First-principles data

With DFT-r2SCAN, we obtain for the (010) monoclinic La6PSb5 surface [C2/m, monoclinic] (6.8 Å thick film) an E_surf of 1.04 J/m2.
Calculations on the (010) orthorhombic ScZr4In surface [Cmmm, orthorhombic] (14.1 Å thick film) with DFT (LDA) (remark: doubtful: it includes the strain energy of another functional's geometry) yield an E_surf of 2.14 J/m2.
With DFT-PBEsol, we obtain for the (11-20) rhombohedral CaYSeS surface [R3m, rhombohedral] (7.9 Å thick film) an E_surf of 1.05 J/m2.
With DFT-r2SCAN, we obtain for the (110) surface of LaNiAu2 [Cmcm] (11.5 Å film) an E_surf of 1.22 J/m2.
With DFT-r2SCAN, we obtain for the (110) cubic MgScZnIn surface [F-43m, cubic] (7.2 Å thick film) an E_surf of 0.95 J/m2.
With DFT-PBEsol, we obtain for the (110) cubic PtNiAl2 surface [Fm-3m, cubic] (6.3 Å thick film) an E_surf of 1.48 J/m2.
With r2SCAN+D3(BJ), we obtain for the (11-20) trigonal BaIrSbO6 surface [P312, trigonal] (10.6 Å thick film) (remark: doubtful: it includes the strain energy of another functional's geometry) an E_surf of 1.07 J/m2.
With PET-OMat-S (machine-learned potential), we obtain for the (110) tetragonal Ti5Pd surface [P4/mmm, tetragonal] (6.1 Å thick film) an E_surf of 1.58 J/m2.
With DFT (LDA), we obtain for the (100) tetragonal CdHg4SSe4 surface [I-4m2, tetragonal] (6.4 Å thick film) (remark: doubtful: it includes the strain energy of another functional's geometry) an E_surf of 0.36 J/m2.
With optB88-vdW, we obtain for the (100) tetragonal TiTaCu surface [P4/nmm, tetragonal] (8.0 Å thick film) (remark: doubtful: it includes the strain energy of another functional's geometry) an E_surf of 2.31 J/m2.
Calculations on the (11-20) surface of TaNbInC [P-6m2] (6.3 Å film) with DFT-PBEsol yield an E_surf of 2.53 J/m2.
With DFT-HSE06, we obtain for the (110) surface of AgCu2Al [P4mm] (8.7 Å film) (remark: doubtful: it includes the strain energy of another functional's geometry) an E_surf of 1.11 J/m2.
With DFT-HSE06, we obtain for the (100) orthorhombic Li2ZrO3 surface [Cmmm, orthorhombic] (6.3 Å thick film) an E_surf of 1.10 J/m2.
Calculations on the (100) tetragonal Ta2Mo surface [P4/nmm, tetragonal] (8.0 Å thick film) with SevenNet-l3i5 (machine-learned potential) yield an E_surf of 2.45 J/m2.
With DFT-r2SCAN, we obtain for the (110) tetragonal Co3Pt5 surface [P4/mmm, tetragonal] (9.5 Å thick film) (remark: doubtful: it includes the strain energy of another functional's geometry) an E_surf of 2.16 J/m2.
With r2SCAN+D3(BJ)-ATM, we obtain for the (100) orthorhombic BaCaCdSb2 surface [Cmc21, orthorhombic] (9.4 Å thick film) (remark: doubtful: it includes the strain energy of another functional's geometry) an E_surf of 0.81 J/m2.